Simulation summary

* NbZrCN (P4/mmm, #123), neutral carbon self-interstitial, 32-atom cell: DFT (PBEsol) largest shift of a host atom 0.350 Å
* WSiC2 (P3m1), neutral Cu interstitial, 36-atom cell: DFT (PBEsol) largest shift of a host atom 1.124 Å
* K5SnAs3 (P2_1/c, #14), neutral arsenic vacancy (6-fold site), 36-atom cell: r2SCAN meta-GGA largest shift of a host atom 0.381 Å
* SrMg2 (P6_3/mmc, #194), neutral oxygen at an interstitial site, 36-atom cell: DFT-LDA largest shift of a host atom 0.138 Å
* NaCuSe (P4/nmm), neutral Xe interstitial, 24-atom cell: DFT (PBEsol) largest shift of a host atom 2.389 Å
* PtSSe (P-3m1, #164), neutral sulfur self-interstitial, 24-atom cell: PBE+D3(BJ) largest shift of a host atom 0.729 Å
* TiSnS3Se (P3m1, #156), neutral oxygen at an interstitial site, under +1.6% of biaxial strain in the (0001) plane, 24-atom cell: PBE+D3(BJ) largest shift of a host atom 1.126 Å
* Si2CGe (P-4m2, #115), neutral lithium at an interstitial site, 32-atom cell: DFT (PBEsol) largest shift of a host atom 0.085 Å
* InGa3B2P6 (P3m1, #156), neutral hydrogen at an interstitial site, 36-atom cell: DFT (PBEsol) largest shift of a host atom 0.669 Å
* ZrWAlC (P-6m2, #187), neutral nitrogen at an interstitial site, 32-atom cell: DFT (PBEsol) largest shift of a host atom 0.090 Å
* diamond-cubic Ge (Fd-3m), neutral Ge interstitial, 32-atom cell: DFT (PBEsol) largest shift of a host atom 0.151 Å
* α-quartz germanium(IV) oxide, neutral oxygen self-interstitial, 27-atom cell: DFT (PBEsol) largest shift of a host atom 0.935 Å
* HfTaCN (R3m, #160), neutral hydrogen at an interstitial site, 28-atom cell: DFT-LDA largest shift of a host atom 0.136 Å
* In4P3Sb (I-42m, #121), neutral hydrogen at an interstitial site, 32-atom cell: DFT (PBEsol) largest shift of a host atom 0.568 Å
* GaAlPSb (Pmm2, #25), neutral copper at an interstitial site, 32-atom cell: DFT (PBEsol) largest shift of a host atom 0.131 Å
* LiMgN (lithium magnesium nitride) (Pnma, #62), neutral hydrogen at an interstitial site, 24-atom cell: DFT (PBEsol) largest shift of a host atom 0.343 Å